First-principles data

According to r2SCAN, an O atom (bonded to 1 In, 1 Ga and 1 Zn; 2.93 Å from the defect) at an O vacancy (charge +2; the missing O was bonded to 2 In, 1 Ga and 1 Zn; nearest metals Zn at 2.5 Å, In at 2.5 Å, Ga at 2.7 Å, In at 2.8 Å and Zn at 3.1 Å) in non-crystalline InGaZnO$_{4}$ (remark: such values missed their lab check; a learned potential made the glass) has a quadrupole coupling C_Q of ¹⁷O of 5.87 MHz and a field-gradient asymmetry η of 0.43.